Computed values

compound, symmetry, system, functional, remark, result
amorphous indium-zinc oxide (2:1 In:Zn), -, "Zn atom (neighbours O at 2.03, 2.07, 2.19 and 2.21 Å; H at 1.65 Å; nearest metal Zn at 3.07 Å; 1.65 Å from the defect) at two interstitial H from a split H2 (charge 0; as one H on metal and a hydroxyl; the metals nearest to either H are Zn at 1.6 Å, Zn at 2.4 Å, In at 2.5 Å, Zn at 2.6 Å and In at 2.7 Å)", r2SCAN ΔSCF, not checked against measurements; a learned potential made the glass, core-level Zn 2p binding-energy shift (relative to its element's mean in the defect-free film) 0.06 eV
lone Fe ad-atom on Pt(111), -, -, RPBE, the same calculation in r2SCAN+rVV10 missed its lab check on barriers, hopping diffusion barrier in the easiest direction 0.204 eV
HfO2/SiO2 on Si0.5Ge0.5(001) strained to Si, -, O atom (bonded to 2 Si at 1.64 Å with an angle of 163°; 2.4 Å into the amorphous SiO2 from the Si0.5Ge0.5/SiO2 interface at the channel's upper face) in a stack, r2SCAN ΔSCF on HSE06 geometries, atoms' shifts narrowly missed their lab check; one small model of the interface; the alloy is an ordered stand-in, core-level O 1s binding-energy shift (relative to the mean line inside the amorphous SiO2 on the channel's upper face) 0.09 eV
"HfO2 (amorphous, bare surface)", -, "Si atom (in C3H9Si; bonded to 3 C, and to O of the surface) of reacted SiMe3Cl (split into C3H9Si (on O) and Cl (on Hf)), coverage 0.84 × 10¹⁴ cm⁻²", PBEsol ΔSCF on r2SCAN+rVV10 geometries, "not checked against measurements; one small patch, and a learned potential made the glass; other products may be lower", core-level Si 2p3/2 binding-energy shift (relative to Si bonded to 3 C and Cl in gaseous SiMe3Cl) -0.97 eV
N2 on Ir(111) with 9.7 preadsorbed O atoms per nm², -, slab cell with a surface area of 1.03 nm², optB88-vdW//rev-vdW-DF2, the same calculation in rev-vdW-DF2 missed its lab check on clean surfaces; the search may have missed a lower arrangement of the layer; it binds differently on the clean surface, change in adsorption energy from the clean surface (positive if weaker) 0.41 eV
gas-phase ion-pair formation e⁻ + MgCp2(OH2) → MgCp2⁻ + H2O⁺ + e⁻, -, -, B2GP-PLYP-D3(BJ)//ωB97X-D3(BJ), not checked against measurements, thermochemical threshold energy at 0 K 13.03 eV
wurtzite GaN, P63mc, "Cd on Ga's site next to Si on Ga's site, charge +1, spin 1/2, about C1 symmetry, nucleus: N with 3 Ga at 1.95 Å and 1 Cd at 2.27 Å, with the most spin", hybrid DFT (HSE06), -, principal ¹⁴N hyperfine value (smallest in size) -6.50 MHz; principal ¹⁴N hyperfine value (middle in size) -6.54 MHz; principal ¹⁴N hyperfine value (largest in size) 77.1 MHz; core-polarization part of the isotropic ¹⁴N hyperfine coupling -28.6 MHz
Co(CO)2(NO)* → Co(CO)(NO)* + CO* on Co/Si-terminated CoSi2(110), -, -, rev-vdW-DF2, this method missed its lab check; the saddle has no imaginary mode on a rigid slab, activation barrier from the adsorbed reactant 0.00 eV
ordered Hf0.5Zr0.5O2, Pc, "pair made of a W atom occupying a Hf lattice site and an interstitial H atom, polar orthorhombic phase, Hf and Zr in alternate (001) planes, charge +1, spin 1, about C1 symmetry, nucleus: O with 1 W at 2.07 Å, 2 Zr at 2.15 to 2.28 Å and 1 Hf at 2.23 Å, 2.07 Å from the atom with the most spin", PBEsol on HSE06 geometries, -, isotropic ¹⁷O hyperfine coupling a 1.68 MHz; axial ¹⁷O hyperfine coupling b (A∥ = a + 2b) 2.16 MHz; net spin on the atom (in its Voronoi cell) 0.075 electrons
(001)-oriented ferroelectric PbTiO3 film (P4mm) sandwiched between short-circuited nickel-terminated NiAl(001) electrodes, -, "16 cation planes thick, TiO2 bottom and PbO top terminations, NiAl electrodes in the CsCl structure coherently strained to the film, atomically sharp monodomain model", RPBE on r2SCAN+rVV10 geometries, "not checked against measurements; carriers spilled into the film in r2SCAN+rVV10, so barriers and fields reflect a pinned band edge, not the interface; such voltages were far off in lab checks, mostly with the wrong sign", "built-in voltage (top electron barrier minus bottom, at zero displacement field) 0.51 V"
"clean (010) face of orthorhombic NiSi (Pnma, shortest axis b)", -, "surface Si atom (bonded to 4 Ni and Si, and to N of the adsorbate; level with the adsorbate-free surface's top heavy atom) beside intact adsorbed SiH3(NMe2), coverage 0.89 × 10¹⁴ cm⁻²", RPBE ΔSCF on r2SCAN+rVV10 geometries, "its lab check passed, but had no case like this; the thin slab distorts; the surface is metastable, as it has a lower form", "core-level Si 2p3/2 binding energy (from the Fermi level, calibrated to one measured line) 100.24 eV; core-level Si 2p3/2 binding-energy shift (relative to the substrate's own line) 0.57 eV"
reaction Al(CH3CH(CH2)CH3)Br2* → Al(CH3CH(CH2)CH3)Br* + Br* on Al-terminated D023-ZrAl3(110), -, -, rev-vdW-DF2, this method missed its lab check, activation barrier from the adsorbed reactant 0.03 eV; energy of the transition state relative to the gas-phase reactant -2.16 eV
a-InGaZnO (In:Ga:Zn = 10:1:1), -, "O atom (bonded to 1 In, 1 Ga and 1 Zn; to 2 In, 1 Ga and 1 Zn without the defect; 2.88 Å from the defect) at an O vacancy holding two H (charge 0; as two H on metals; the missing O was bonded to 2 Ga and 1 Zn; nearest metals Ga at 1.6 Å, Ga at 2.1 Å, Zn at 2.1 Å, Ga at 3.2 Å and In at 3.5 Å)", DFT (r2SCAN), not checked against measurements; a learned potential made the glass; includes a lasting rearrangement of the glass; with the core hole its sign may differ, initial-state O 1s binding-energy shift (relative to its element's mean in the defect-free film) -0.59 eV; initial-state O 1s binding-energy shift (relative to the same atom without the defect) -0.52 eV
"free-standing HfO2 slab (parent phase: antipolar orthorhombic Pbca, orientation: (001), cation layers: 6)", -, "bare slab with 2 Y replacing surface-layer Hf and 1 oxygen vacancy per 52 Å² in-plane cell, indices in the 10.0 × 5.2 × 5.0 Å basis", one-shot HSE06 on r2SCAN+rVV10 orbitals and geometries, not checked against measurements; the k-mesh can miss a band edge, ionisation energy (face near the dopants) 6.49 eV; ionisation energy (far face) 7.84 eV; electron affinity (face near the dopants) 1.65 eV; electron affinity (far face) 2.99 eV; calculated band gap (counting any surface states) 4.8 eV
third transition state in the aqueous cleavage of the Si-N bond of Si(OSiH3)(NH2)2-NHSiH3 (a cluster model of silicon oxynitride) by two HF, -, "3 further explicit waters, etchant at 1 mol/L, its parts already together, associative path; at this point: Si-O forms", B3LYP-D4/C-PCM, -, Si-N distance (bond to the leaving group) 1.711 Å; magnitude of the imaginary frequency 56 cm-1; Si-O distance (forming bond) 3.150 Å; angle between the forming bond and the bond to the leaving group 170 degrees
rock salt GaN with Sr on 4.17% of the cation sites and Zr on 4.17% of the cation sites, -, "stress-free, one quasi-random Ga44Sr2Zr2N48 cell", HSE06 on r2SCAN+rVV10 geometries, the same calculation in r2SCAN+rVV10 missed its lab check, energy relative to the wurtzite phase 826.5 meV per formula unit
gas-phase dissociative ionization e⁻ + C2F5CH=CH2 → C2F5⁺ + C2H3 + 2 e⁻, -, "parent molecule: 3,3,4,4,4-pentafluoro-1-butene", CCSD(T)//ωB97X-D3(BJ), -, thermochemical threshold energy at 0 K 13.83 eV
bare monoclinic-phase ZrO2 (-111) substrate, -, "C atom (bonded to 3 H and N; one of 4 alike) of intact adsorbed Zr(NEtMe)4, coverage 0.75 × 10¹⁴ cm⁻²", HSE06 ΔSCF on r2SCAN+rVV10 geometries, "its lab check passed, but had no case like this", "core-level C 1s binding energy (from the vacuum level of the adsorbate-free surface, calibrated to one measured line) 290.11 eV"
monoclinic indium gallium zinc oxide (InGaZnO4), P2/m, "Au atom occupying a Ga lattice site, Ga and Zn ordered in rows, charge -1, spin 1/2, about Cs symmetry, nucleus: Zn with 5 O at 1.99 to 2.12 Å, 3.13 Å from the atom with the most spin, mean of 2 alike", PBEsol on HSE06 geometries, the isotropic part lacks core polarization, isotropic ⁶⁷Zn hyperfine coupling a -4.32 MHz; axial ⁶⁷Zn hyperfine coupling b (A∥ = a + 2b) 0.10 MHz
isolated Bi adatom at the A step of stepped Cu(111) (square microfacet), -, -, transition-state theory on r2SCAN+rVV10, "this method missed its lab check on barriers; the prefactor is assumed, and may be tenfold off", rate per path of descending the step by exchange (25 °C) 1.4e+08 s⁻¹; rate per path of descending the step by exchange (100 °C) 8.3e+08 s⁻¹; rate per path of descending the step by exchange (250 °C) 6.5e+09 s⁻¹; rate per path of descending the step by exchange (400 °C) 2e+10 s⁻¹
tetragonal N2TaTi, I41/amd, "migration of the O interstitial, O kicks out N and occupies its site en route, direction of slowest transport, parallel to the (001) plane", PBEsol + harmonic transition-state theory on rescaled r2SCAN geometries and vibrations, "not checked against measurements; the real crystal is probably full of vacancies, unlike this ideal one; one saddle of the network is mostly a move of host atoms, with an assumed prefactor; most of the impurity would be trapped at vacancies, so a measured diffusivity would be lower", log10 of the diffusivity in m²/s (100 °C) -28.1; log10 of the diffusivity in m²/s (400 °C) -18.6; log10 of the diffusivity in m²/s (800 °C) -14.3; activation energy of diffusion (Arrhenius slope at 400 °C) 1.57 eV; log10 of the diffusion prefactor D0 in m²/s (400 °C) -6.9
the reaction CH3CH2CH2CH2* → CH3CH2CH2CH* + H* on Rh(100), -, -, rev-vdW-DF2, this method missed its lab check, activation barrier from the adsorbed reactant 0.30 eV
amorphous Ga-Zn oxide (Ga:Zn = 1:5), -, "O atom (bonded to 1 Ga and 3 Zn; 3.49 Å from the defect) at interstitial H (charge -1; as H on metal; nearest metals Zn at 1.7 Å, Zn at 2.0 Å, Zn at 2.4 Å, Zn at 2.5 Å and Zn at 2.9 Å)", DFT (r2SCAN), such values missed their lab check; a learned potential made the glass; usually not the lowest form at this charge, quadrupole coupling C_Q of ¹⁷O -3.13 MHz; field-gradient asymmetry η 0.61
amorphous HfO2/amorphous InGaZnO4 heterostructure, -, "O atom (bonded to 1 H at 1.01 Å, 2 In at 2.13 to 2.30 Å and 1 Hf at 2.49 Å; bonded to the added H; 1.1 Å into the amorphous InGaZnO4 from the interface) at Hf on Ga's site with added H (charge +2; 2.3 Å into the amorphous InGaZnO4 from the interface) in a stack", PBEsol ΔSCF on HSE06 geometries, atoms' shifts narrowly missed their lab check; one small model of the interface; includes a wider rearrangement of the stack, core-level O 1s binding-energy shift (relative to the mean line inside the amorphous InGaZnO4 without the defect) 1.19 eV; initial-state part of the O 1s shift (relative to the mean line inside the amorphous InGaZnO4 without the defect) 0.92 eV; final-state (screening) part of the O 1s shift (relative to the mean line inside the amorphous InGaZnO4 without the defect) 0.27 eV
B1-phase Al0.67Sc0.33N with Zn occupying 8.33% and Hf occupying 8.33% of cation sites, -, "0 GPa, Al24Sc16Hf4Zn4N48 quasirandom supercell, single configuration", r2SCAN+rVV10, -, effective coordination number of Hf 5.9; mean bond length of Hf 2.161 Å; effective coordination number of N 5.7; mean bond length of N 2.125 Å
atomic Rh adsorbed on Al/Rh-terminated RhAl(110) precovered with 3.0 I per nm², -, slab cell with a surface area of 1.01 nm², rev-vdW-DF2, this method missed its lab check on clean surfaces, formation energy (against Rh(s)) 0.65 eV; change in adsorption energy from the clean surface (positive if weaker) -0.39 eV
3C-SiC (F-43m) with V on 6.25% of the Si sites (3.0×10²¹ cm⁻³), -, "periodic array of neutral dopants, at the undoped r2SCAN lattice, site symmetry -42m, no spin-orbit coupling", LAK on r2SCAN geometries, "not checked against measurements; another form is close in energy, and other methods may prefer it; one dopant per cell can't show mixed charge states", number of free carriers per dopant in the host's bands 0.00
V_N–O pair near the SiO2/GaN heterointerface on the polar faces, -, "5.9 Å deep in GaN, interface 2, N-face (000-1) GaN/SiO2", HISS, one site in one model; not checked against measurements, binding energy (positive if bound) relative to a free O atom (charge +1 before and after) 8.14 eV; binding energy (positive if bound) relative to a free O atom (Fermi level at mid-gap of GaN) 8.14 eV; binding energy (positive if bound) relative to a free O atom (Fermi level at the CBM of GaN) 7.16 eV
clean β-Ga2O3(010) surface, -, "Mo atom (in ClMoO2; bonded to 2 O and Cl, and to 2 O of the surface) of reacted MoO2Cl2 (split into ClMoO2 (on Ga and O) and Cl (on Ga)), coverage 0.73 × 10¹⁴ cm⁻²", r2SCAN on r2SCAN+rVV10 geometries, "the surface is metastable, as it has a lower form; other products may be lower", Bader charge of Mo (ground state) 2.66 e
a-InGaZnO (In:Ga:Zn = 2:3:1), -, "In atom (bonded to 6 O; 3.66 Å from the defect) at an O vacancy holding one H (charge -1; as H on metal; the missing O was bonded to 2 In, 1 Ga and 1 Zn; nearest metals In at 1.7 Å, Zn at 2.2 Å, Ga at 2.3 Å, In at 3.1 Å and Ga at 3.4 Å)", DFT (r2SCAN), "such values missed their lab check, which had only other elements; a learned potential made the glass; it may ionize in a larger cell; metals trap two of the electrons, and in HSE06 such forms are almost never as stable as charge +1; the sign means little, as η is near 1", quadrupole coupling C_Q of ¹¹⁵In -127 MHz; field-gradient asymmetry η 0.98
amorphous In-Ga-Zn oxide (In:Ga:Zn = 1:1:2), -, "O atom (bonded to 1 In and 3 Zn; to 2 In and 2 Zn without the defect; 3.91 Å from the defect) at an O vacancy holding one H (charge -1; as H on metal; the missing O was bonded to 1 In and 3 Zn; nearest metals Zn at 1.7 Å, In at 1.8 Å, Zn at 2.2 Å, Zn at 2.5 Å and Zn at 3.5 Å)", LAK on r2SCAN geometries, "such values missed their lab check; a learned potential made the glass; it may ionize in a larger cell; metals trap two of the electrons, and in HSE06 such forms are almost never as stable as charge +1", quadrupole coupling C_Q of ¹⁷O -2.06 MHz
"HCOOH on the Si(100)-(2×1):F surface, one F on every dimer atom", -, "not dissociated, surface concentration 0.85E14 cm-2", HSE06-D3//r2SCAN+rVV10, "not checked against measurements; at best metastable, as a reacted form is lower in r2SCAN+rVV10", adsorption energy (negative if bound) -0.68 eV